Computed values

Q: What does AK13 give for Sr substituting for Ca in CaMnF6 (space group P312) (1 in 6)?
A: The net spin magnetic moment per cell is 18 μ_B and the maximum site-projected spin moment is 2.869 μ_B.

Task: estimate the vdW-DF-cx result for substitutional Na on the Ca site (site 1 of 2) in calcium molybdenum oxide (space group C2/m, #12) (1 out of 4).
Answer: net spin magnetic moment per cell 1 μ_B and maximum site-projected spin moment 0.258 μ_B

Q: What does vdW-DF2 give for a neutral N vacancy (site 2 of 5) in ScIn4N5 (space group Cm) (30-atom cell) (remark: doubtful: the moment doesn't fit the electron count, so bands are partly filled on this k-mesh)?
A: The net spin magnetic moment per cell is 0.778 μ_B and the maximum site-projected spin moment is 0.105 μ_B.

Task: estimate the TASK result for substitutional Ge on the Al site in AlCaSiO4F (space group C2/c, #15) (1 out of 6).
Answer: net spin magnetic moment per cell 1 μ_B and maximum site-projected spin moment 0.481 μ_B

Q: What does r2SCAN+rVV10 give for substitutional F on the O site (site 5 of 5) in Li4TeO5 (space group P-1, #2) (1 out of 20)?
A: The net spin magnetic moment per cell is 1 μ_B and the maximum site-projected spin moment is 0.196 μ_B.

Q: What does r²SCAN give for a neutral Cu-on-Hf antisite defect in HfCuInSe3 (space group Cmcm, #63) (36-atom host supercell) (remark: doubtful: the moment doesn't fit the electron count, so bands are partly filled on this k-mesh)?
A: The net spin magnetic moment per cell is 0.643 μ_B and the maximum site-projected spin moment is 0.160 μ_B.

Q: What does HSE06+D3(BJ) give for a neutral Ga-site vacancy (site 2 of 3) in Ga3InTe3S (space group P3m1, #156) (32-atom host supercell) (remark: doubtful)?
A: The net spin magnetic moment per cell is 0.500 μ_B and the maximum site-projected spin moment is 0.093 μ_B.

Task: estimate the SCAN+rVV10 result for As substituting for Se (next to 1 Ca, 4 Mg and 1 Mn) in CaMg2MnSe4 (space group Fmmm) (1 in 16).
Answer: net spin magnetic moment per cell 1 μ_B and maximum site-projected spin moment 4.404 μ_B

Q: What does GGA-PBEsol give for substitutional Sb on the Se site in Ag3NO3Se (space group R3c, #161) (1 out of 4) (remark: doubtful)?
A: The net spin magnetic moment per cell is 0.380 μ_B and the maximum site-projected spin moment is 0.028 μ_B.

Q: What does BEEF-vdW give for substitutional S on the I site in BaH4O2I2 (space group C2/c, #15) (1 out of 8)?
A: The net spin magnetic moment per cell is 0.999 μ_B and the maximum site-projected spin moment is 0.471 μ_B.

Q: What does r2SCAN+rVV10 give for a neutral Ge-site vacancy (site 1 of 9) in Ge9Si5 (space group Cm, #8) (42-atom host supercell) (remark: doubtful: the moment doesn't fit the electron count, so bands are partly filled on this k-mesh)?
A: The net spin magnetic moment per cell is 1.104 μ_B and the maximum site-projected spin moment is 0.153 μ_B.

Task: estimate the r²SCAN result for a neutral Mn-on-Sb antisite defect in MnLiSb (space group P4/nmm, #129) (24-atom host supercell) (remark: doubtful: the moment doesn't fit the electron count, so bands are partly filled on this k-mesh).
Answer: net spin magnetic moment per cell 4.222 μ_B and maximum site-projected spin moment 4.352 μ_B

Task: estimate the GGA-PBEsol result for substitutional Mo on the Ta site in CoTaSi (space group F-43m, #216) (1 out of 8) (remark: doubtful).
Answer: net spin magnetic moment per cell 0.482 μ_B and maximum site-projected spin moment 0.055 μ_B

Task: estimate the HSE03 result for substitutional Cr on the W site in WMnN2 (space group P63/mmc, #194) (1 out of 8) (remark: doubtful: the result may owe much to the strain of another method's geometry).
Answer: net spin magnetic moment per cell 39.24 μ_B

Q: What does N12 give for Ir substituting for Ti in ilmenite-type ZnTiO3 (space group R-3) (25% Ir)?
A: The net spin magnetic moment per cell is 0.999 μ_B and the maximum site-projected spin moment is 0.576 μ_B.

Q: What does GGA-PBEsol give for a neutral O-site vacancy (site 2 of 2) in VTi2O6 (space group P42/mnm, #136) (36-atom host supercell)?
A: The net spin magnetic moment per cell is 6 μ_B and the maximum site-projected spin moment is 1.098 μ_B.

Task: estimate the r2SCAN+rVV10 result for substitutional Mn on the Si site in akimotoite (magnesium metasilicate) (space group R-3, #148) (1 out of 8).
Answer: net spin magnetic moment per cell 3 μ_B and maximum site-projected spin moment 2.607 μ_B

Task: estimate the GGA-PBEsol result for a neutral Cd-site vacancy (next to 2 Se and 2 Te) in Cd8SSe2Te5 (space group Pmm2, #25) (32-atom host supercell) (remark: doubtful: the moment doesn't fit the electron count, so bands are partly filled on this k-mesh).
Answer: net spin magnetic moment per cell 1.295 μ_B and maximum site-projected spin moment 0.204 μ_B

Q: What does rVV10 give for a neutral F interstitial in VB2F8 (space group C2/m) (33-atom cell)?
A: The net spin magnetic moment per cell is 8 μ_B and the maximum site-projected spin moment is 2.358 μ_B.

Task: estimate the SOGGA result for substitutional Ga on the Nb site in NbLaBa2O6 (space group C2/m, #12) (1 out of 4).
Answer: net spin magnetic moment per cell 2.001 μ_B and maximum site-projected spin moment 0.225 μ_B

Q: What does GGA-PBEsol give for substitutional N on the O site (site 1 of 4) in Sn2CaBaO6 (space group Pmn21, #31) (1 out of 24)?
A: The net spin magnetic moment per cell is 1 μ_B and the maximum site-projected spin moment is 0.669 μ_B.

Task: estimate the GGA-PBEsol result for substitutional Sr on the Lu site in zircon-type lutetium vanadate (1 out of 6) (remark: doubtful: the moment doesn't fit the electron count, so bands are partly filled on this k-mesh).
Answer: net spin magnetic moment per cell 0.659 μ_B and maximum site-projected spin moment 0.052 μ_B

Q: What does AM05 give for a neutral Cd-site vacancy (site 2 of 3) in Ga2Cd3GeO8 (space group Cm, #8) (28-atom host supercell)?
A: The net spin magnetic moment per cell is 2 μ_B and the maximum site-projected spin moment is 0.543 μ_B.

Q: What does PBEsol+U give for substitutional Au on the Mg site in WZn2MgN4 (space group I-42m, #121) (1 out of 5)?
A: The net spin magnetic moment per cell is 0.998 μ_B and the maximum site-projected spin moment is 0.301 μ_B.